{"formula": "amorphous InGaZnO4 generated with a cooling rate of 270 K/ps", "case": "O atom (neighbours Zn at 2.05 Å (which has 4 O), In at 2.13 Å (5 O), In at 2.14 Å (5 O), In at 2.24 Å (5 O)), undefected host, quenched structure no. 8, broadening width 1 eV, energies corrected to reproduce the experimental peak in ZnO", "xc": "r²SCAN with a full core hole", "remark": "such values missed their lab check; a learned potential made the glass", "leading-edge position of the O K-edge XAS at σ_abs = 0.25 Mb [eV]": 531.91, "O K-edge absorption centroid position in the 528–548 eV window [eV]": 538.02, "energy of the 1st of 3 peaks in the oxygen K-edge X-ray absorption spectrum [eV]": 533.2, "energy position of oxygen K-edge XANES peak 2 of 3 [eV]": 538.2, "O K-edge photoabsorption peak location (no. 3 of 3) [eV]": 542.7}
{"formula": "amorphous gallium-zinc oxide (1:1 Ga:Zn)", "case": "O atom (neighbours Ga at 1.75 Å (which has 3 O), Zn at 1.89 Å (4 O), Zn at 1.91 Å (4 O); 3.47 Å from the defect) at an O vacancy (charge +2; the missing O was bonded to 2 Ga and 1 Zn; nearest metals Zn at 2.0 Å, Ga at 2.2 Å, Ga at 2.9 Å, Zn at 3.3 Å and Ga at 3.5 Å), 1 eV broadening, energies calibrated against the measured ZnO peak", "xc": "r²SCAN with half a core hole", "remark": "such values missed their lab check; a learned potential made the glass", "leading-edge position of the O K-edge XAS at σ_abs = 0.25 Mb [eV]": 531.97, "O K-edge absorption centroid position in the 528–548 eV window [eV]": 539.08, "energy of the 1st of 4 peaks in the oxygen K-edge X-ray absorption spectrum [eV]": 534.3, "energy position of oxygen K-edge XANES peak 2 of 4 [eV]": 536.3, "O K-edge photoabsorption peak location (no. 3 of 4) [eV]": 539.9, "O K-edge XANES peak energy (peak 4 of 4) [eV]": 543.2}
{"formula": "amorphous gallium-zinc oxide (5:1 Ga:Zn)", "case": "O atom (of a hydroxyl; neighbours Ga at 1.91 Å (which has 5 O), Ga at 1.91 Å (6 O); H at 0.971 Å; 0.97 Å from the defect) at interstitial H (charge +1; as a hydroxyl; nearest metals Ga at 2.3 Å, Ga at 2.4 Å, Ga at 2.7 Å, Ga at 2.9 Å and Ga at 3.1 Å), 1 eV broadening, energies calibrated against the measured ZnO peak", "xc": "r²SCAN with a full core hole", "remark": "such values missed their lab check; a learned potential made the glass", "leading-edge position of the O K-edge XAS at σ_abs = 0.25 Mb [eV]": 534.30, "O K-edge absorption centroid position in the 528–548 eV window [eV]": 539.83, "energy of the 1st of 2 peaks in the oxygen K-edge X-ray absorption spectrum [eV]": 536.3, "energy position of oxygen K-edge XANES peak 2 of 2 [eV]": 540.6}
{"formula": "amorphous In-Ga-Zn-O (In:Ga:Zn = 1:4:1)", "case": "O atom (neighbours Ga at 1.80 Å (which has 4 O), Ga at 1.85 Å (4 O), Ga at 1.93 Å (5 O)), undefected host, quenched structure no. 7, broadening width 1 eV, energies corrected to reproduce the experimental peak in ZnO", "xc": "r²SCAN with a full core hole", "remark": "such values missed their lab check; a learned potential made the glass", "leading-edge position of the O K-edge XAS at σ_abs = 0.25 Mb [eV]": 533.18, "O K-edge absorption centroid position in the 528–548 eV window [eV]": 538.87, "energy of the 1st of 2 peaks in the oxygen K-edge X-ray absorption spectrum [eV]": 535.6, "energy position of oxygen K-edge XANES peak 2 of 2 [eV]": 543.9}